Computed values

Task: estimate the MACE-MPA-0 (machine-learned potential) result for tetragonal Ti2MoNi in No. 123.
Answer: enthalpy of formation -0.28 eV atom⁻¹

Q: What does WC give for orthorhombic KLaZr2O6 in No. 38?
A: The hole effective mass mh* harmonically averaged over directions is 1.367 m₀.

Task: estimate the DFT (PBE) result for PtNiGeSi in Pmn21.
Answer: enthalpy of formation -0.46 eV atom⁻¹

Task: estimate the LAK result for orthorhombic ordered Hf0.25Ti0.75O2 in No. 65.
Answer: computed direct gap Eg,dir 2.521 eV

As measured, PbS (Fm-3m) has a formation enthalpy of -100 kJ/mol (298 K).
Q: What does DFT (PBEsol) give for orthorhombic PbS in No. 63 (remark: doubtful: it includes the strain energy of another functional's geometry)?
A: The enthalpy of formation is -0.53 eV atom⁻¹.

Task: estimate the DFT (PBE) result for rhombohedral Na3H6TaO7 in No. 146 (+2.4% (0001) biaxial strain, out-of-plane dimension fixed).
Answer: average electron effective mass 0.55 m₀

Q: What does DFT (PBEsol) give for orthorhombic PbSnSSe in No. 25 (+2.4% shear, axes [100] and [010]) (remark: doubtful)?
A: The energy difference ΔE with respect to the unstrained lattice is 0.563 meV/atom and the shear stress is 0.324 GPa.

Task: estimate the DFT (PBEsol) result for rhombohedral TiVSi2 in No. 166 (in the unit cell of TiTaSi2).
Answer: basal-plane ρλ 12.85 10⁻¹⁶ Ω m² and ρ × λ parallel to the c axis 22.50 10⁻¹⁶ Ω m²

Q: What does DFT (PBEsol) give for monoclinic SnGeSi2O8 in No. 5 (+3.6% isotropic strain within the (001) plane)?
A: The average volume per atom is 16.3 Å^3/atom.

Q: What does DFT (LDA) give for rhombohedral SrHfC3N6 in No. 146?
A: The computed direct gap Eg,dir is 3.495 eV.

Task: estimate the WC result for rhombohedral CuInO2 in No. 160.
Answer: N(E) within ~0.2 eV of EF 0.387 states/eV per atom and average Fermi velocity 1.859 10⁵ m/s

Q: What does DFT (PBEsol) give for HfTiSe4 in P-4m2 (at 6 GPa)?
A: The average volume per atom is 20.5 Å^3/atom.

Task: estimate the DFT (LDA) result for Janus SnSSe in No. 156.
Answer: B0 42 GPa

Q: What does optB88-vdW give for MgZnFe2F10 in C2 (remark: not the ground state; doubtful)?
A: The hole effective mass mh* harmonically averaged over directions is 5.927 m₀.

Task: estimate the DFT (LDA) result for monoclinic ordered RuCl1.5Br1.5 in No. 6 (remark: doubtful).
Answer: N(E) within ~0.4 eV of EF 0.588 states/eV per atom

Task: estimate the PET-OMat-S (machine-learned potential) result for trigonal Ni2Co5Pt3 in No. 156.
Answer: lowest ω_opt(Γ) (< 0 if imaginary) 15.91 cm⁻¹